In2Se2S3 (C2/m)
functional: SevenNet-l3i5+D3(BJ) (machine-learned potential)
heat of formation: -0.32 eV per atom

In₆As₅Sb (P-4m2)
functional: DFT-LDA
heat of formation: -0.18 eV per atom

Fe₂Si₇GeAs₃P₅ (P1)
functional: r2SCAN meta-GGA
heat of formation: -0.17 eV per atom

In₂CoNiSb₂ (R3m)
functional: DFT (PBEsol)
heat of formation: -0.13 eV per atom

SrCo4RhP2 (Immm)
functional: r2SCAN meta-GGA
heat of formation: -0.39 eV per atom

Cd₃O₂S (Cc)
functional: r2SCAN meta-GGA
heat of formation: -1.03 eV per atom

Ba₂Ir₃O₈ (C2/m)
functional: DFT-LDA
remark: doubtful: it includes the strain energy of another functional's geometry
heat of formation: -1.82 eV per atom

InGaAlTe₃ (Cm)
functional: SevenNet-l3i5+D3(BJ) (machine-learned potential)
heat of formation: -0.29 eV per atom

orthorhombic cesium lead chloride (Pnma)
functional: DFT (PBEsol)
heat of formation: -1.57 eV per atom

ZrRuIn (Cmcm)
functional: HSE06 hybrid DFT
remark: doubtful: it includes the strain energy of another functional's geometry
heat of formation: -0.51 eV per atom

BaPtAuBi₂ (P2₁/m)
functional: r2SCAN+SOC
remark: doubtful: it includes the strain energy of another functional's geometry
heat of formation: -0.61 eV per atom

Tl₂Po (P3)
functional: BEEF-vdW
remark: doubtful
heat of formation: -0.24 eV per atom